Calculated properties

r²SCAN run on CaFeOSe (Pnma, no. 62), neutral Fe vacancy defect (Vac_Fe), 32-atom cell finished: average outward displacement of the defect's nearest neighbors = 0.274 Å, largest host-atom relaxation distance = 0.364 Å
HSE run on F5Pd2 (P-1, no. 2), neutral Pd vacancy defect (Vac_Pd) (site 2 of 2), 28-atom cell, F-rich (remark: doubtful: it includes the strain energy of another functional's geometry) finished: defect formation enthalpy ΔHf = -3.43 eV
GGA-PBEsol run on Co2PtTe4 (Fd-3m, no. 227), neutral Pt antisite on the Co site (Pt_Co), 28-atom cell finished: near-Fermi-level density of states (DOS, window half-width ≈ 0.4 eV) = 0.379 states/eV per atom
r²SCAN run on SC16 GaAs (Pa-3), Sn substituting for Ga, 1 in 32 (remark: doubtful) finished: ΔE_sub = 0.92 eV
PBEsol+DMFT run on CrHf2N4Ti (I-4m2, no. 119) finished: long-time d-shell moment in the paramagnet (maximum over sites) = 2.755 μ_B, maximum short-time (τ = 0) d-shell moment = 3.068 μ_B
DFT-LDA run on AgBiNi6 (P4/mmm, no. 123) finished: near-Fermi-level density of states (DOS, window half-width ≈ 0.4 eV) = 1.359 states/eV per atom, near-EF spin polarization = -16.25 %, highest spin moment of any atom = 0.176 μ_B
HSE run on NiRb2Sb2 (Cmcm, no. 63), (100) facet, 7.3 Å film finished: conduction band minimum below the vacuum level = 1.59 eV
PET-OMat-S (machine-learned potential) run on GeTiZr (I4/mmm, no. 139) finished: incompressibility = 121 GPa
rMS-RPBEl run on GaLa2Pd5Pt (Cm, no. 8) (remark: doubtful: it includes the strain energy of another functional's geometry) finished: heat of formation = -0.85 eV per atom
HSE run on CsH6IrPb (P3m1, no. 156) finished: calculated largest Eg near the Fermi energy = 2.933 eV, calculated occupied-unoccupied gap = 2.933 eV
HSE run on AgAu2 (Fddd, no. 70), Mg incorporated on the Ag sublattice (Mg_Ag), 1 in 8 finished: ΔE_sub = -1.36 eV
vdW-DF3-opt1 run on BaNi3Zn2 (P6/mmm, no. 191) finished: near-Fermi-level density of states (DOS, window half-width ≈ 0.4 eV) = 0.499 states/eV per atom
r²SCAN run on Ni3CuAl3 (R3m), (11-20) surface, 4.0 Å film (remark: doubtful) finished: WF = 4.30 eV
r²SCAN run on Ba3NiRu2Ir3As6 (F222) finished: ρ = 8.814 g cm⁻³, average nearest-neighbor distance = 2.621 Å, a-axis length = 5.813 Å, lattice parameter b = 12.78 Å, c lattice constant = 17.23 Å, average nearest-neighbor distance around Ru (CN = 4) = 2.435 Å
HSE run on CHf3N2Nb (Imm2, no. 44), (010) facet, 9.0 Å film finished: calculated bandgap energy = 0.00 eV
r2SCAN+rVV10 run on BrCoTe (C2/m, no. 12) (remark: doubtful) finished: conduction-band effective mass = 0.59 m_e